Task: estimate the r²SCAN+rVV10 result for Ag4SiTe5 in I4, #79.
Answer: minimum Si–Te interatomic distance 2.58 Å and minimum Ag–Te interatomic distance 2.80 Å

Q: What does r2SCAN give for Hf4CoN2 in Cmcm?
A: The magnitude of the N quadrupole coupling constant is 0.161 MHz and the max. NQR freq. (N) is 0.151 MHz.

Task: estimate the r²SCAN+rVV10 result for Ga2BiAs in P-4m2, #115.
Answer: zz component of the Ga electric-field-gradient tensor in its principal axis system 0.28 ×10²¹ V/m², electric field gradient asymmetry η at the gallium nucleus 0.24, magnitude of the Ga quadrupole coupling constant 1.14 MHz, max. NQR freq. (Ga) 0.575 MHz, zz component of the Bi electric-field-gradient tensor in its principal axis system 7.28 ×10²¹ V/m² and electric field gradient asymmetry η at the bismuth nucleus 0.00

Q: What does r2SCAN give for Ba3GeO5 in P-43m, #215?
A: The zz component of the Ba electric-field-gradient tensor in its principal axis system is -9.81 ×10²¹ V/m², the electric field gradient asymmetry η at the barium nucleus is 0.00, the magnitude of the Ba quadrupole coupling constant is 56.0 MHz, the max. NQR freq. (Ba) is 28.0 MHz and the zz component of the Ge electric-field-gradient tensor in its principal axis system is 0.00 ×10²¹ V/m².